Calculated properties

1. Pb4CdTe5, thin (100)-oriented layer, ~8 Å thick ({322} of the parent cubic lattice), outermost Te replaced by S: HSE computed band gap 0.89 eV
2. PdAsO4 (I41md): HSE computed band gap 0.00 eV